C₄PbSi₄Sn [R3m], 2D sheet, layer count 2
functional: rev-vdW-DF2
cleavage energy: 0.51 J/m2